At the DFT-r2SCAN level, AlZnPS [Cc] shows a V/N of 20.0 Å3/atom.